{"formula": "reactant complex of the gas-phase abstraction Ir(EtCp)(chd) + H → Ir(cyclo[C(CHCH3)CHCHCHCH])(chd) + H2", "case": "doublet; chd: 1,3-cyclohexadiene", "xc": "ωB97X-D3(BJ)", "C–H separation for the bond that undergoes scission in the reaction [Å]": 1.10, "carbon-hydrogen bond order from Mayer analysis for the bond that the reaction breaks": 0.94, "hydrogen–hydrogen distance for the bond formed by the reaction [Å]": 5.39, "H–H Mayer bond order (bond formed in the reaction)": 0.00}
{"formula": "h-BN", "sg": "P63/mmc, no. 194", "case": "Ba(B) center", "xc": "HSE06 hybrid DFT", "remark": "this charge state isn't settled", "Ba–N nearest-neighbour bond length for charge +1 [Å]": 2.53, "barium displacement from the lattice site in the +1 charge state [Å]": 1.38, "Ba–N nearest-neighbour bond length for charge 0 [Å]": 2.52, "barium displacement from the lattice site in the 0 charge state [Å]": 1.40, "Ba–N nearest-neighbour bond length for charge -1 [Å]": 2.38, "barium displacement from the lattice site in the -1 charge state [Å]": 1.16}
{"formula": "low-k organosilicate glass (SiCOH) with a 2:3 CH3:Si ratio (Si27C18O45H54 supercell)", "case": "reaction Si-O + H2S → Si-SH + H-O of one molecule with one Si-O bond, for cleavage of one 1.63 Å bond selected for a low transition-state energy, where the attacked Si has 4 O neighbors and the departing O has 2 Si neighbors, with an Si–O–Si angle of 126°", "xc": "r2SCAN+rVV10", "remark": "barely checked against measurements; the glass is a bond-switching model; probably about 0.2 eV too low, to judge by coupled cluster on molecules", "transition state energy ETS (referenced to the free gas and pristine glass) [eV]": 1.39, "activation barrier ΔE‡ referenced to the molecule's most stable precursor state at the bond [eV]": 1.77}
{"formula": "gas-phase electron-impact dissociative ionization e + LaCl2 → LaCl⁺ + Cl + 2e", "xc": "ωB97M-V//ωB97X-D3(BJ)", "remark": "not checked against measurements", "0 K thermochemical threshold energy [eV]": 10.80}
{"formula": "gas-phase electron-impact dissociative ionization e + TiHF2 → TiF2⁺ + H + 2e", "xc": "ωB97M-V//ωB97X-D3(BJ)", "remark": "not checked against measurements", "0 K thermochemical threshold energy [eV]": 10.64}
{"formula": "gas-phase ligand exchange Ru(CH3)Cp(CO)2 + AlH3 → RuH(CH3)(CO)2 + AlH2Cp", "xc": "ωB97X-D3(BJ)", "entropy change of the reaction at 298 K and 1 bar [J/(mol K)]": 63.0, "ZPE correction to ΔH_rxn [kJ/mol]": -1.0}
{"formula": "Sn on In's site with added H near the interface of amorphous HfO2 on amorphous In3GaZn2O8", "case": "1.5 Å into the amorphous In3GaZn2O8 from interface 1", "xc": "HISS", "remark": "one site in one model; a metastable level in HSE06; the same calculation in HSE06 missed its lab check", "(+1/0) charge transition level above the a-In3GaZn2O8 VBM [eV]": 2.78}
{"formula": "clean (100) surface of TiN", "case": "ZrCl4 adsorbed on a full inhibitor layer of butanethiol (bound by BuSH → C4H9S* + ½ H2; 5.6 per nm²), less one molecule per cell,, cell footprint 1.78 nm²", "xc": "rev-vdW-DF2//r2SCAN+rVV10", "remark": "not checked against measurements; its electronic state is in doubt; the reference layer relaxed to a lower form", "molecular adsorption energy (negative if bound) [eV]": -0.33}
{"formula": "Cl-terminated Si(100)-(2×1), one Cl per dimer atom", "case": "etch step Cl2(g) → Cl (held as an anion, near the surface but with no covalent bond to it) + Cl (on the site's own Si and its neighbour Si), with the surface's Si-Si (the named bond) parted (the first reaction of Cl2 near the Si-Si dimer bond of (*Ge)2(*SiCl)SiCl; Ge in place of two of the site's Si neighbours), simulation cell with a 1.18 nm² cross-section parallel to the surface", "xc": "HSE06-D3(BJ)//r2SCAN+rVV10 with a ωB97M-V cluster correction", "remark": "r2SCAN+rVV10 missed its lab check on barriers; another bond may react more easily", "forward activation barrier starting from the adsorbed reactant [eV]": 0.99, "transition-state energy relative to the separated reactants [eV]": 0.82, "reverse activation barrier, Ea,rev [eV]": 0.71, "largest cumulative energy rise between any state and a later one on the reaction pathway [eV]": 0.99}
{"formula": "amorphous In-Ga-Zn oxide (In:Ga:Zn = 4:1:1)", "case": "In atom (with a share of the trapped electrons; neighbours O at 2.12, 2.16, 2.22 and 2.35 Å; nearest metal In at 2.86 Å; 1.89 Å from the defect) at an O vacancy (charge 0; the missing O was bonded to 3 In; nearest metals In at 1.5 Å, In at 1.9 Å, In at 2.9 Å, In at 3.5 Å and In at 3.7 Å)", "xc": "r2SCAN meta-GGA", "remark": "not checked against measurements; a learned potential made the glass; the structure isn't a minimum in HSE06; with the core hole its sign may differ", "initial-state contribution to the In 1s binding energy shift from the average over In atoms in the defect-free film [eV]": 0.43, "initial-state In 1s core-level binding energy shift relative to the same atom in the defect-free structure [eV]": 0.37}
{"formula": "Ru(0001) surface with a 1/4 ML p(2×2) oxygen adlayer in hcp hollow sites", "case": "O atom (bonded to C, and to 2 Ru of the surface; accepting an H bond from O) of intact adsorbed hexafluoroacetylacetone (enol), surface coverage 0.99 nm⁻²", "xc": "r2SCAN ΔSCF on r2SCAN+rVV10 geometries", "remark": "not checked against measurements", "core-level O 1s binding-energy shift (relative to O bonded to C in gaseous Hhfac, after adding the adsorbate-free surface's work function) [eV]": -2.88, "initial-state part of the O 1s shift (relative to O bonded to C in gaseous Hhfac, after adding the adsorbate-free surface's work function) [eV]": 0.45, "final-state (screening) part of the O 1s shift (relative to O bonded to C in gaseous Hhfac, after adding the adsorbate-free surface's work function) [eV]": -3.33}
{"formula": "gaseous CuCl(vtms)", "case": "name: chloro(vinyltrimethylsilane)copper", "xc": "ωB97M-V without VV10//ωB97X-D3(BJ)", "remark": "not checked against measurements", "electronic contribution to the mean static polarizability [Å³]": 18.4}
{"formula": "quartz (SiO2)", "sg": "P3221, no. 154", "case": "F(O)–F(i) pair, lowest formation energy configuration for each q", "xc": "DD-r2SCAN", "remark": "not checked against measurements", "V_rel (q = 0) [Å³]": 32.8, "strain derivative of the formation energy in charge state 0 under tensile biaxial strain in the (001) plane [meV/%]": -144, "strain sensitivity of the defect formation energy under [100] uniaxial tensile stress, signed minimum over orientations (q = 0) [meV/%]": -93, "strain derivative of the defect formation energy for uniaxial stress along [100] (tensile strain positive), charge state 0, maximum over defect orientations [meV/%]": -30}
{"formula": "N dangling bond (backed by two Si) with added H near the interface of SiO2 on Si3N4", "case": "a-Si3N4 side of interface 2, d = 6.0 Å", "xc": "r2SCAN meta-GGA", "remark": "one site in one model; shallow levels aren't counted; a lower structure may be missing", "charge state stable throughout the band gap of amorphous Si3N4 [e]": 0.00}
{"formula": "clean NiAl(110) surface after uptake of 1.1 N atoms/nm²", "case": "simulation cell with a 0.92 nm² cross-section parallel to the surface", "xc": "r2SCAN+rVV10", "mean Bader charge (added N bonded to 3 Al and 2 Ni) [e]": -2.02, "mean N-Al bond length (added N bonded to 3 Al and 2 Ni) [Å]": 2.050, "mean N-Ni bond length (added N bonded to 3 Al and 2 Ni) [Å]": 1.856}
{"formula": "gaseous Y(SH)2⁺", "case": "singlet, cation of: bis(sulfanyl)yttrium", "xc": "ωB97X-D3(BJ)", "distance from central Y to ligand S [Å]": 2.436, "angle S-Y-S [°]": 113}
{"formula": "beta-Si3N4", "case": "P(Si)–P(Si) pair, charge -1, spin 1/2, about C1 symmetry, nucleus: Si with 4 N at 1.72 to 1.74 Å, 2.59 Å from the atom with the most spin", "xc": "HSE06 hybrid DFT", "remark": "this charge is never the stable one; the isotropic part lacks core polarization", "isotropic HFCC of ²⁹Si [MHz]": -12.1, "axial spin-dipolar term b of the ²⁹Si A-tensor (A∥ = a_iso + 2b) [MHz]": -2.06}
{"formula": "adsorbed Al(CH3)2 on W(110)", "xc": "optB88-vdW//rev-vdW-DF2", "remark": "the same calculation in rev-vdW-DF2 missed its lab check; some starts fell apart, so it may be short-lived", "formation energy E_f with respect to solid aluminum and gaseous CH4 and H2 [eV]": -0.37}
{"formula": "the aqueous cleavage of the Zr-O bond of Zr(OH)2F-OZr(OH)3 (a cluster model of ZrO2) by HF", "case": "3 further explicit waters, etchant at 1 mol/L, a path on which the metal first binds the new group", "xc": "ωB97M-V/SMD//B3LYP-D4", "remark": "this method missed its lab check; includes the metal's uptake of water; the metal may hold too few waters; forms with a further bridge, which can be much lower, were left out", "ΔEel(separated reactants → reactant complex) [kJ/mol]": -153.6, "electronic energy of TS1 (Zr–F bond formation and H transfer) relative to the separated reactants [kJ/mol]": -99.2, "electronic energy of the intermediate (bond intact, new non-water ligand on the metal) relative to separated reactants [kJ/mol]": -155.4, "TS2 electronic energy (Zr-O bond breaks, vs. free reactants) [kJ/mol]": -149.3, "ΔE_elec of the product complex vs. separated reactants [kJ/mol]": -162.0}
{"formula": "saddle point for the gas-phase MoO2Cl2 + BCl3 → MoO(BCl2O)Cl3 addition", "case": "singlet pathway", "xc": "ωB97X-D3(BJ)", "breaking B–Cl bond length [Å]": 2.00, "Mayer bond order of the scissile boron–chlorine bond": 0.68, "length of the forming Mo–Cl bond [Å]": 2.55, "Mayer bond order (MBO) of the Mo–Cl bond being formed": 0.64, "length of the forming B–O bond [Å]": 1.48, "Mayer bond order (MBO) of the B–O bond being formed": 0.85}
{"formula": "gas-phase reaction ZrCl2(OH)2 → ZrCl2(OH) + OH", "xc": "a collision-limit estimate on r2SCAN-D4//PBE0-D3(BJ)", "remark": "not checked against measurements", "log10 of an upper bound on the high-pressure rate constant in s⁻¹ at 200 °C": -39.2, "log10 of an upper bound on the high-pressure rate constant in s⁻¹ at 300 °C": -29.4, "log10 of an upper bound on the high-pressure rate constant in s⁻¹ at 400 °C": -22.5}
{"formula": "isolated neutral Xe–Pb diatomic system", "case": "head-on impact, CM-frame energies, lowest electronic state obtained", "xc": "scalar-relativistic Hartree-Fock", "remark": "not checked against measurements", "minimum interatomic separation R_min in a collision at 300 eV [Å]": 1.068, "minimum interatomic separation R_min in a collision at 1000 eV [Å]": 0.797, "minimum interatomic separation R_min in a collision at 3000 eV [Å]": 0.582}
{"formula": "Ge-H bond oxidation by aqueous HO2⁻ (SiGe cluster model GeH(SiH3)(OH)-H)", "case": "multistep oxidation in 1 M etchant with 3 extra explicit solvent waters", "xc": "ωB97M-V/C-PCM//B3LYP-D4", "remark": "this method missed its lab check; no saddle was found, so a constrained structure stands in for it", "free energy of the Ge–O bond-forming transition state TS1 relative to the isolated reactants at 25 °C [kJ/mol]": 15.8}
{"formula": "a-HfO2 slab with 6.7 surface OH per nm²", "case": "reaction O-H* + SiMe3(NMe2) → O-SiMe3* + HNMe2 (SiMe3(NMe2) = (dimethylamino)trimethylsilane), cell footprint 1.19 nm²", "xc": "HSE06-D3(BJ)//r2SCAN+rVV10", "remark": "not checked against measurements; one patch of a glass that a learned potential made", "E(adsorbed products) − E(separated reactants) [eV]": -1.22}
{"formula": "polar dissociation of an isolated SnF(NH2)3 molecule to SnF(NH2)2⁺ and NH2⁻ by electron impact", "xc": "CCSD(T)//ωB97X-D3(BJ)", "remark": "not checked against measurements", "0 K thermochemical threshold energy [eV]": 10.02}
{"formula": "an O vacancy with added N near the interface of amorphous SiO2 on amorphous InGaZnO4", "case": "1.2 Å into the amorphous InGaZnO4 from interface 2", "xc": "HSE06 hybrid DFT", "remark": "one site in one model; includes a wider rearrangement of the stack; a lower structure may be missing; not checked against measurements", "energy required to remove the N atom to a free neutral atom at fixed defect charge +2 [eV]": 1.97, "binding energy of N relative to a free N atom (positive if bound), Fermi level at the VBM of amorphous InGaZnO4 [eV]": 1.97, "Eb(N) at EF = midgap of a-InGaZnO4 (vs. free N atom, Eb > 0 means bound) [eV]": 2.03}
{"formula": "elementary step SiClOC(CH3)(CHC(CH3)(O))* → acac* + SiCl* over the Co/Si-terminated CoSi2(110) slab", "case": "acac: acetylacetonate", "xc": "harmonic transition-state theory on rev-vdW-DF2", "remark": "this method missed its lab check on barriers", "log10 kf(200 °C) in s⁻¹": 5.0, "log10 kf(300 °C) in s⁻¹": 6.4, "log10 kf(400 °C) in s⁻¹": 7.4, "300 °C reverse rate constant per site at unit coverages, log10(k/s⁻¹)": 4.4}
{"formula": "the aqueous conversion of [Cd(C6H5O7)(H2O)5]⁻ (capped trigonal prismatic, singlet, ligand bound by 1 alcohol OH and 1 carboxyl O, protonated at coordinated alcohol O) to [Cd(C6H5O7)(H2O)4]⁻ (capped octahedral, singlet, ligand bound by 1 alcohol OH and 2 carboxyl O, protonated at coordinated alcohol O)", "case": "balanced by liquid water; ligand, in any protonation state: citrate", "xc": "ωB97M-V/SMD//B3LYP-D4 with no outer waters", "remark": "not checked against measurements", "standard Gibbs free energy change at 25 °C [kJ/mol]": -1.2}
{"formula": "polar orthorhombic (Pca21) ZrO2 with Ba on 6.25% of the cation sites and compensating vacancies on 3.12% of the O sites", "case": "(001) film at -2% biaxial strain, one quasi-random Zr30Ba2O62 cell, single domain, axis 1 the long one and 3 along the polarization as counted from fluorite", "xc": "r2SCAN+rVV10", "remark": "not checked against measurements; functionals disagree widely", "clamped-film piezoelectric coefficient d33,f along the film normal [pm/V]": -3.28}
{"formula": "tetragonal (P42/nmc) HfO2 doped with 6.25 at.% Sn (cation basis)", "case": "zero external stress, random alloy modelled by one Hf30Sn2O64 SQS", "xc": "r2SCAN meta-GGA", "remark": "the same calculation in r2SCAN+rVV10 missed its lab check; the tetragonal cell is distorted, and is tetragonal only on average; linear only in small fields; functionals disagree widely", "direction-averaged clamped-strain static permittivity": 31.4, "ε_min^S (static, smallest principal value)": 16.8, "intermediate principal clamped static permittivity ε^S": 25.9, "largest principal static εr at constant strain": 51.7}
{"formula": "CH3C* → CH2C* + H* on Co/Si-terminated CoSi(100)", "xc": "r2SCAN+rVV10//rev-vdW-DF2", "remark": "not checked against measurements; the slab's lower magnetic state isn't used", "surface reaction energy ΔE, each adsorbate in its own cell [eV]": 0.42}
{"formula": "amorphous InGaZnO4 (cooled at 270 K/ps)", "case": "Zn atom (bonded to 3 O; 3.17 Å from the defect) at an O vacancy holding one H (charge +1; as H on metal; the missing O was bonded to 1 In, 1 Ga and 1 Zn; nearest metals Ga at 1.8 Å, Zn at 1.9 Å, In at 2.2 Å, Zn at 3.2 Å and Ga at 3.2 Å)", "xc": "HSE06 on r2SCAN geometries", "remark": "such values missed their lab check; a learned potential made the glass", "⁶⁷Zn NMR quadrupolar coupling parameter C_Q [MHz]": 47.0}